Calculated properties

tetragonal ZnSiN2 (zinc silicon nitride) (space group I-42d, #122), at 15 GPa
functional: r²SCAN
lowest ω_opt(Γ) (< 0 if imaginary): 189.9 1/cm
average ε_∞: 4.759
isotropically averaged refractive index n(λ → ∞): 2.181
double refraction (n_e − n_o): -0.030
experiment: ZnSiN2 (Pna21): refractive index 2.18 (film, at 676.4 nm, in the basal plane, TM guided mode, assumed to be n_y)

hexagonal NbAs2 (niobium diarsenide) (space group P6_422, #181)
functional: HSE06
lowest ω_opt(Γ) (< 0 if imaginary): 85.58 1/cm